Simulation summary

PbSi5Ge6 (P3m1, #156) was studied in PET-OMat-S (machine-learned potential), where its formation energy equals 0.12 eV per atom. Within GGA-PBEsol, vanadium chromium silicide (V4CrSi3) (I4/mcm, #140) is found to have a formation energy of -0.61 eV per atom. Within r2SCAN meta-GGA, ordered In2CS0.5Se0.5 (I-4, #82) is found to have a formation energy of 0.01 eV per atom. Within GGA-PBEsol, LaGe4C4 (P-6m2, #187) is found to have a formation energy of 0.75 eV per atom. Within RPA@r2SCAN, CS2 (P-3m1, #164) is found to have a formation energy of 1.45 eV per atom. beryllium cadmium selenide (BeCd6Se7) (R3, #146) was studied in GGA-PBEsol, where its formation energy equals -0.58 eV per atom. lanthanum iridium gallium germanide (La2Ir4GaGe3) (P-4m2, #115) was studied in HSE06 hybrid DFT, where its formation energy equals -0.93 eV per atom. TaTi5C4 (P3m1) was studied in HSE06 hybrid DFT, where its formation energy equals -0.79 eV per atom. SrPt4Sn intermetallic (F-43m, #216) was studied in GGA-PBEsol, where its formation energy equals -0.57 eV per atom. Within GGA-PBEsol, potassium iridium telluride (KIrTe2) (P-3m1, #164) is found to have a formation energy of -0.52 eV per atom. Within MS2, platinum hafnium germanide (Pt2HfGe2) (I4/mmm, #139) (remark: doubtful: it includes the strain energy of another functional's geometry) is found to have a formation energy of -0.43 eV per atom. Within DFT-LDA, ordered Hg0.5Cd0.5S0.75Te0.25 (P4mm, #99) (remark: doubtful: it includes the strain energy of another functional's geometry) is found to have a formation energy of -0.30 eV per atom. CsSrCaO6Br (R3, #146) was studied in DFT-LDA (remark: doubtful: it includes the strain energy of another functional's geometry), where its formation energy equals -1.77 eV per atom. Within HSE06 hybrid DFT, Sc4AsP3S8Se8 (C2) (remark: doubtful: it includes the strain energy of another functional's geometry) is found to have a formation energy of -0.84 eV per atom. magnesium cadmium zinc telluride (MgCd2Zn3Te6) (Cm, #8) was studied in r2SCAN meta-GGA, where its formation energy equals -0.63 eV per atom. LuYAl6 intermetallic (P4/mmm, #123) was studied in PET-OMAD-S (machine-learned potential), where its formation energy equals -0.41 eV per atom. Ni2AuCuSn4 intermetallic (P-3m1, #164) was studied in HSE06 hybrid DFT, where its formation energy equals -0.20 eV per atom. Mg2Au3Ag4 intermetallic (C2/m, #12) was studied in SevenNet-0 (machine-learned potential), where its formation energy equals -0.28 eV per atom. Within r2SCAN meta-GGA, SrLaNaSTe2 (Cmcm, #63) is found to have a formation energy of -1.80 eV per atom. Within HSE06 hybrid DFT, Na5PO4Te (P4/nmm, #129) is found to have a formation energy of -1.90 eV per atom. strontium tantalum oxide (SrTaO2) (C2/m, #12) was studied in OFR2, where its formation energy equals -1.89 eV per atom. Within HSE06 hybrid DFT, Ta4Ir intermetallic (I4/m, #87) is found to have a formation energy of -0.38 eV per atom. Within SCAN, BeSnPSb (Cc, #9) (remark: doubtful: it includes the strain energy of another functional's geometry) is found to have a formation energy of -0.10 eV per atom. Within rVV10, HfVSe3Te (P3m1, #156) is found to have a formation energy of -0.84 eV per atom. Hf3Fe4In intermetallic (R-3m, #166) was studied in vdW-DF2, where its formation energy equals -0.20 eV per atom. HgZr2Mo intermetallic (P4/mmm, #123) was studied in HSE06 hybrid DFT (remark: doubtful: it includes the strain energy of another functional's geometry), where its formation energy equals -0.20 eV per atom. scandium iron carbide (ScFeC2) (P4/nmm, #129) was studied in r2SCAN meta-GGA (remark: doubtful), where its formation energy equals -0.34 eV per atom. vanadium aluminum nitride (V3AlN) (Cmcm, #63) was studied in GGA-PBEsol, where its formation energy equals -0.74 eV per atom. Within BEEF-vdW, Co3NiS6 (R-3) (remark: doubtful: it includes the strain energy of another functional's geometry) is found to have a formation energy of -0.36 eV per atom. Ti8NiCd3 (P4/mmm) was studied in PET-OMat-S (machine-learned potential), where its formation energy equals -0.14 eV per atom. titanium molybdenum nitride (TiMoN2) (R-3m, #166) was studied in GGA-PBEsol, where its formation energy equals -1.16 eV per atom. Within r2SCAN-L, CoNi4 (R-3m) (remark: doubtful: it includes the strain energy of another functional's geometry) is found to have a formation energy of 0.00 eV per atom.